Simulation summary

Within r2SCAN+U+rVV10, trigonal TlAgMnBr6 (space group P312, trigonal) is found to have a Tl 6s orbital occupancy per atom of 1.3, an occupied Tl 6s band center relative to the Fermi level of -5.99 eV, a Tl 6p orbital occupancy per atom of 1.3, an Ag 4d orbital occupancy per atom of 9.8, an occupied Ag 4d band center relative to the Fermi level of -2.56 eV and a Mn 3d orbital occupancy per atom of 5.2.
Within DFT-r2SCAN, hexagonal CeAuIn (space group P-62m, hexagonal) is found to have an In 5s orbital occupancy per atom of 1.2, an occupied In 5s band center relative to the Fermi level of -5.65 eV, an In 5p orbital occupancy per atom of 2.2 and an occupied In 5p band center relative to the Fermi level of -2.44 eV.
trigonal Pd4PtCu7 (space group P-3m1, trigonal) was studied in DFT-r2SCAN, where its Pd 4d orbital occupancy per atom equals 9.4, its occupied Pd 4d band center relative to the Fermi level equals -2.89 eV, its Pt 5d orbital occupancy per atom equals 9.1, its occupied Pt 5d band center relative to the Fermi level equals -3.62 eV, its Cu 3d orbital occupancy per atom equals 9.8 and its occupied Cu 3d band center relative to the Fermi level equals -2.48 eV.
Within DFT-r2SCAN, LaTiRh2Al (space group I-4m2) is found to have a Rh 4d orbital occupancy per atom of 8.4, an occupied Rh 4d band center relative to the Fermi level of -3.02 eV, an Al 3p orbital occupancy per atom of 2.1 and an occupied Al 3p band center relative to the Fermi level of -3.13 eV.